Within rev-vdW-DF2, single-atom B adsorbate on the Ir(111) facet is found to have a minimum bond length from adsorbed-species boron to surface iridium of 2.01 angstrom.

Within PBE0-D3(BJ)/SMD//B3LYP-D4, the aqueous oxidation of the Si-Si bond of Si(SiH3)2(OH)-SiH3 (a cluster model of silicon) by HO2⁻ (1 further explicit water, etchant at 1 mol/L, multistep oxidation) (remark: this method missed its lab check; with so few waters the separated reactants lie too high, so the etchant seems too reactive) is found to have an overall free-energy barrier ΔG‡ (25 °C, largest climb from the reactants or any earlier minimum) of 33.8 kJ/mol and a log₁₀(k_TST/s⁻¹) per bond (25 °C, [etchant] = 1 M) of 6.9.

The Al self-interstitial in AlZr₃ (space group Pm3̄m, #221) was studied in RPBE + defect scattering theory (remark: not checked against measurements; a host atom left its site as it relaxed; another form has nearly the same energy), where its dρ_0/dc (c → 0) equals 48.9 μΩ cm per at.%.

Within DFT (r2SCAN), an O atom (bonded to 4 In; 2.76 Å from the defect) at interstitial H (charge -1; as a hydroxyl; nearest metals In at 2.5 Å, In at 2.6 Å, In at 2.7 Å, Zn at 2.8 Å and In at 2.8 Å) in amorphous indium gallium zinc oxide with an atomic ratio of In:Ga:Zn = 3:1:1 (remark: not checked against measurements; a learned potential made the glass; metals trap two of the electrons, and in HSE06 such forms are almost never as stable as charge +1; includes a lasting rearrangement of the glass; without the cell's charged background, about 0.2 eV higher per unit of positive charge; with the core hole its sign may differ) is found to have an initial-state chemical shift of the O 1s binding energy from its mean in the defect-free film of 0.08 eV and an O 1s BE shift (initial state only, same atom, defective minus pristine) of 0.13 eV.

Benzotriazole adsorbed on amorphous SiO₂ with a methylated surface, used as a model of SiOCH, having 2.8 Si-CH₃ and 1.4 OH per square nanometer (A = 1.45 nm² per cell) was studied in ωB97M-V//r2SCAN+rVV10 (remark: not checked against measurements; one patch of a glass that a learned potential made; the slab may have a lower form), where its adsorption energy of the intact molecule, negative when bound equals -0.94 eV.

Within r2SCAN+rVV10//rev-vdW-DF2, CHCHCCH on the Al-terminated (001) surface of θ-phase CuAl₂ (remark: the same calculation in rev-vdW-DF2 missed its lab check) is found to have a formation energy w.r.t. CH₄(g) + H₂(g) of 5.38 eV.

The reaction Zr(NMe2)4 → C8H23N4Zr* + H* (by C-H scission; Zr(NMe2)4 = tetrakis(dimethylamido)zirconium) at a full inhibitor layer of butanethiol (bound by BuSH → C4H9S* + ½ H2; 6.1 per nm²), less one molecule per cell, on bare copper(111) (surface cell area 1.48 nm², p = 10 Pa) was studied in transition-state theory on optB88-vdW//r2SCAN+rVV10 (remark: not checked against measurements; a product has no bond to the surface, and might desorb; with estimated vibrations), where its log10(k_rev/s⁻¹) at 250 °C equals 2.4.

zinc blende AlN doped with 41.7% Y on the cation sites (zero stress, one Al₂₈Y₂₀N₄₈ special quasirandom structure (SQS)) was studied in DFT (LDA) (remark: not checked against measurements), where its unit-cell parameter a equals 4.675 angstrom.

Within ωB97M-V/SMD//B3LYP-D4, the H₃PO₄-aided aqueous reaction of water with the SiGe model cluster Si(GeH₃)(OH)₂-GeH₃ that breaks the Si–Ge bond (3 additional explicit H₂O, etchant at 1 mol L⁻¹, associative reaction path) (remark: this method missed its lab check; the change with temperature is unreliable; ωB97M-V's barriers for Ge and SiGe are far above those from measured etch rates) is found to have an overall free-energy barrier ΔG‡ (80 °C, largest climb from the reactants or any earlier minimum) of 98.3 kJ/mol, a log₁₀(k_TST/s⁻¹) per bond (80 °C, [etchant] = 1 M) of -1.7, an overall free-energy barrier ΔG‡ (160 °C, largest climb from the reactants or any earlier minimum) of 116.3 kJ/mol and a log₁₀(k_TST/s⁻¹) per bond (160 °C, [etchant] = 1 M) of -1.1.

Within RPBE//rev-vdW-DF2, breakdown of CHCCH already adsorbed on tungsten (110) into CHC* and CH* is found to have a transition-state energy relative to the adsorbed reactant of 0.36 eV.

Within ωB97M-V without VV10//ωB97X-D3(BJ), gaseous WOCl4(OMe2) (name: tetrachloro(dimethyl ether)oxotungsten) is found to have a permanent dipole moment (PDM) of 4.52 D.

Within DFT (PBEsol), the 180° domain wall on (010) in polar orthorhombic (Pca21) Hf₀.₇₅Zr₀.₂₅O₂ (with the tetragonal pattern kept and the polar layers in register, cations ordered with one Zr in each 12-atom cell) (remark: not checked against measurements) is found to have a domain-wall energy of 373.3 mJ/m², an Eb for whole-wall migration by one step, oxygen staying within its cation tetrahedron of 58.0 mJ/m² and a change of P across the DW, with O remaining inside its cation tetrahedron of 108.8 μC/cm2.

An H atom (neighbours Zn at 1.64 Å (which has 3 O), In at 1.96 Å (5 O); nearest O at 2.74 and 2.74 Å) at interstitial H (charge -1; as H on metal; nearest metals Zn at 1.6 Å, In at 2.0 Å, Ga at 2.9 Å, Ga at 3.1 Å and In at 3.3 Å) in a-InGaZnO₄ at a low density of 5.24 g/cm³ was studied in LAK on r2SCAN geometries (remark: such values missed their lab check, which had only other elements; a learned potential made the glass; usually not the lowest form at this charge), where its NQCC C_Q for ²H equals 0.065 MHz and its electric-field-gradient (EFG) asymmetry η equals 0.32.

the 4-cation-layer rutile (P42/mnm) GeO₂(110) slab in vacuum (lateral cell dimensions optimized, as-cut areas used, no adsorbates) was studied in PBEsol on r2SCAN+rVV10 geometries (remark: not checked against measurements), where its surface energy (mean of both faces) equals 0.96 J m⁻², its relative energy E_rel (bulk P42/mnm rutile = 0) equals 268.7 meV per cation and its vacuum-level difference ΔE_vac between the two sides (absolute value) equals 0.00 eV.

An O vacancy (charge +1; the missing O was bonded to 3 In and 1 Zn; nearest metals In at 2.1 Å, Zn at 2.2 Å, In at 2.3 Å, In at 2.5 Å and Ga at 3.3 Å) in amorphous indium gallium zinc oxide with an atomic ratio of In:Ga:Zn = 2:1:1 was studied in HSE06 on r2SCAN geometries (remark: not checked against measurements; a learned potential made the glass; it may ionize in a larger cell; this form is never the stable one in HSE06), where its rms width of the whole ESR spectrum from In, Ga and H hyperfine coupling equals 228.5 mT, its standard deviation of the full EPR spectrum due to In, Ga and H hyperfine splittings excluding the largest-contributing nucleus equals 148.6 mT and its normalized participation ratio of the spin density (~170-atom cell) equals 0.092.

Within B3LYP-D4/C-PCM, the second transition state in the aqueous cleavage of the Si-Si bond of SiH(OH)-Si on an edge of a ten-atom cage cut from silicon and capped with H, as on a (100) face (a cluster model of silicon) by HF2⁻ (3 further explicit waters, etchant at 1 mol/L, associative path; at this point: Si-Si breaks) (remark: the vibrations don't confirm a saddle) is found to have a Si-Si bond distance (bond to the leaving group) of 3.775 angstrom and an imag. freq. (abs. value) of 28 1/cm.

interstitial Ca in amorphous InGaZnO₄ (EF = Eg/2 above the VBM) was studied in HSE06 on r2SCAN geometries (remark: not checked against measurements; a learned potential made the glass), where its lowest-energy charge state equals 2 e.

Within ωB97M-V/C-PCM//B3LYP-D4 with no outer waters, the aqueous half-reaction [MoO(OH)4]⁻ + H2O + H⁺ + e⁻ ⇌ [Mo(OH)5(H2O)]⁻ (remark: the same calculation in ωB97M-V/SMD missed its lab check) is found to have a standard half-cell reduction potential versus SHE of -0.85 V.

the decomposition of chemisorbed or physisorbed CH₃C(O)CHC(CH₂)O to surface-bound CH₃C(O)CHCCH₂ and O on Al/Ir-terminated IrAl(110) was studied in RPBE//rev-vdW-DF2 (remark: not checked against measurements), where its reaction energy at infinite separation of the adsorbed species equals -0.17 eV.

The initial uptake of tetrakis(dimethylamido)hafnium after the inhibitor benzaldehyde (100 Pa; a full layer wherever it stays) on bare Ru(0001) versus amorphous HfO2 with 6.7 OH per nm² (precursor at 10 Pa) was studied in transition-state theory on r2SCAN+rVV10 (no better than guessing on published processes) (remark: this method missed its lab check on sticking probabilities; first steps on ideal surfaces, not a film's selectivity; one patch of a glass that a learned potential made; this approach missed its lab check on selectivity; uptake on Ru(0001) may be too high), where its log10 of the relative uptake rate on Ru(0001) versus HfO₂ at 150 °C equals -3.0, its log10 of the relative uptake rate on Ru(0001) versus HfO₂ at 250 °C equals -4.4 and its log10 of the relative uptake rate on Ru(0001) versus HfO₂ at 350 °C equals -5.4.

Within DFT (LDA), wurtzite GaN with Zn on 25% of the cation sites and Zr on 25% of the cation sites (stress-free, one quasi-random Ga24Zn12Zr12N48 cell, single domain) (remark: not checked against measurements) is found to have a piezoelectric stress coefficient e33 of 3.04 C m⁻², a piezoelectric stress coefficient e31 of -0.60 C m⁻², a piezoelectric stress coefficient e15 of -0.29 C m⁻² and an effective piezoelectric stress coefficient e31,f of a clamped film of -2.52 C m⁻².

Within r2SCAN-D4//ωB97X-D3(BJ), the gas-phase reaction SiCl3(CH2CH2CH3) + SiH(NH2)3 → SiHCl2(CH2CH2CH3) + SiCl(NH2)3 (second reactant: a molecular model of a hydride on nitride; surface modeled: silicon nitride) (remark: not checked against measurements) is found to have a ΔHr(T = 298 K) of -18.1 kJ/mol.

La3MgBi5 (space group P63/mcm) (r2SCAN structure) was studied in DFT (PBEsol) (remark: without dispersion, so weakly bound layers or chains may lie too far apart), where its ρ₀λ product along a (constant mean free path approximation) equals 38.7 ×10⁻¹⁶ Ω m², its c-axis ρ₀λ figure of merit in the constant-mean-free-path approximation equals 22.9 ×10⁻¹⁶ Ω m² and its product of bulk resistivity and electron mean free path ρ0λ (constant λ, conductivity averaged over directions) equals 31.4 ×10⁻¹⁶ Ω m².

the reaction Al(N(CH3)2)(CH3)* → Al(N(CH3)2)* + CH3* on Al-terminated γ-TiAl(110) was studied in RPBE//rev-vdW-DF2 (remark: only an estimate, as no saddle converged), where its transition-state energy relative to the adsorbed reactant equals 0.89 eV.

Within hybrid DFT (HSE06), Cu on Al's site in alpha-Al2O3 (space group R-3c) (charge -1, spin 1/2, about C1 symmetry, nucleus: O with 3 Al at 1.80 to 1.91 Å and 1 Cu at 2.16 Å, 2.16 Å from the atom with the most spin) is found to have a p-projected spin magnetization within the atom's PAW sphere of 0.016 electrons.

the gas-phase reaction Ti2I8 → 2 TiI4 was studied in r2SCAN-D4//PBE0-D3(BJ) (remark: not checked against measurements), where its ΔH_diss(298 K) equals 11.3 kJ/mol.

Within B3LYP-D4/C-PCM, the second transition state in the aqueous cleavage of the Ga-As bond of Ga(OH)2(H2O)-AsH2 (a cluster model of GaAs) by acid hydrolysis with H3O⁺ (no further explicit waters, etchant at 1 mol/L, hydrolysis; at this point: Ga-As breaks) is found to have a distance between the central Ga and the leaving As of 3.604 angstrom and an imag. freq. (abs. value) of 57 1/cm.

a single gas-phase pair of neutral Nb and Os atoms (lowest electronic state found, head-on collision, vs. center-of-mass energy) was studied in scalar-relativistic CCSD(T) (remark: not checked against measurements), where its distance of closest approach at 300 eV equals 0.943 angstrom, its distance of closest approach at 1000 eV equals 0.714 angstrom and its distance of closest approach at 3000 eV equals 0.525 angstrom.

Within r2SCAN+rVV10, Sc-doped wurtzite AlN with Sc on 41.7% of cation sites ((0001) layer biaxially strained by -1%, one Al₂₈Sc₂₀N₄₈ quasirandom cell, no configurational averaging) is found to have a mean qB(Al) of 2.49 e, a mean qB(Sc) of 1.87 e and a mean qB(N) of -2.24 e.

Within r2SCAN-D4/SMD//B3LYP-D4 with no outer waters, the aqueous conversion of [Zr(C3H2O4)(OH)2(H2O)3] (distorted pentagonal bipyramidal, singlet, ligand bound by 2 carboxyl O) to [Zr(C3H2O4)(OH)2(H2O)2] (octahedral, singlet, ligand bound by 2 carboxyl O) (balanced by liquid water; ligand, in any protonation state: malonate) (remark: not checked against measurements) is found to have a ΔG° at 25 °C of -7.3 kJ/mol.

Within r2SCAN+rVV10 with PBEsol's Born charges and ε∞, a perovskite cell of 8 SrTiO₃ units with 4 of its strontium atoms replaced by barium (one quasi-random cell, (001) film at -1% biaxial strain, space group P42mc, pseudocubic axes a ≤ b, single domain at 0 K and fixed strain) (remark: this method missed its lab check; for one orientation of the dopants; the cell is polar, so this may be a frozen ferroelectric's response; omits the quantum motion that keeps real SrTiO3 non-polar) is found to have a Tr(ε_static)/3 of 322, an out-of-plane static dielectric constant of 38.5, a static dielectric constant ε0 in the a direction of 464, a static permittivity εb of 464 and an εc(0) of 38.5.

Within PBE0-D3(BJ)//ωB97X-D3(BJ), gaseous BiPh (name: phenylbismuth) (remark: not checked against measurements) is found to have a vertical ionization energy of 7.24 eV, an adiabatic ionization energy of 7.23 eV, a vertical electron affinity (VEA) of 1.23 eV, an EA_ad of 1.29 eV and a vertical electron detachment energy of the anion of 1.26 eV.